Cu substituting for Al at the Σ3 (112)[1-10] symmetric tilt grain boundary in CsCl-type NiAl, 1.24 solute atoms per nm²
functional: RPBE
remark: not checked against measurements
segregation energy at the most favorable site relative to the corresponding bulk NiAl site, negative if segregating: -0.31 eV